Computed values

A neutral O monovacancy (4-fold site) in monoclinic Sr₂ScSbO₆ (C2/m, monoclinic) (30-atom simulation cell, with respect to the elemental phases) was studied in MACE-MPA-0+D3(BJ) (machine-learned potential), where its E_form equals 4.71 eV. Pd substituting for Ni (11-fold site) in Ni2Ge (P63/mmc) (1 in 24) was studied in SevenNet-l3i5 (machine-learned potential), where its substitution energy equals 0.17 eV. A (110) slab of tetragonal Co₃Pt₅ (P4/mmm, tetragonal) (film 9.5 angstroms in thickness) was studied in BEEF-vdW (remark: doubtful: it includes the strain energy of another functional's geometry), where its surface energy equals 2.05 J/m². tetragonal SrIn₈ (I4/mmm, tetragonal) was studied in BEEF-vdW (remark: doubtful: it includes the strain energy of another functional's geometry), where its formation enthalpy equals -0.12 eV atom⁻¹. Ba3Zn2Sn4 (C2/m) was studied in HSE06 hybrid DFT, where its electronic DOS in a window of about ±0.4 eV centered on the Fermi energy equals 0.225 states/eV per atom. Within DFT (PBEsol), a Zn-on-Al substitution in tetragonal Fe₇Al (I4/mmm, tetragonal) (substituted fraction x = 1/4) is found to have an a of 3.959 Å, a lattice constant c of 11.33 Å, an avg. dopant–NN distance (8 neighbors) of 2.459 Å and a change in cell volume per atom of 0.368 %. A slab model of the (101̄0) surface of Ca₂RhZn₃ (thickness ≈ 9 Å, indices referred to the ordered cell, Sr substituted for the outermost Ca) was studied in r2SCAN meta-GGA, where its electronic DOS in a window of about ±0.2 eV centered on the Fermi energy equals 0.530 states/eV per atom. Within DFT-LDA, an ultrathin sheet of rhombohedral Lu₂PbCl₂ (R3̄m, rhombohedral) (1L nanosheet) is found to have an electronic DOS in a window of about ±0.2 eV centered on the Fermi energy of 0.208 states/eV per atom. Within HISS, a (111) slab of cubic ordered Mg₂Si₀.₂₅Sn₀.₇₅ (Pm3̄m, cubic) (film 7.7 angstroms in thickness) is found to have a calculated energy band gap of 1.03 eV. Within vdW-DF-C09, an Ag-on-Au substitution in orthorhombic Ba₅Au₂Ga (Fmmm, orthorhombic) (substituted fraction x = 1/8) (remark: doubtful: it includes the strain energy of another functional's geometry) is found to have a substitution energy of 0.94 eV. Within MACE-MPA-0 (machine-learned potential), a neutral N monovacancy (next to 6 Hf) in monoclinic ScIn₂Hf₄N₇ (C2/m, monoclinic) (28-atom simulation cell, with respect to the elemental phases) is found to have an E_form of 3.73 eV. Within PET-OMAD-S (machine-learned potential), a neutral Nb vacancy (next to 4 Nb and 4 W) in Nb2WMo (F-43m) (32-atom cell, from the pure elements) is found to have an E_form of 3.08 eV.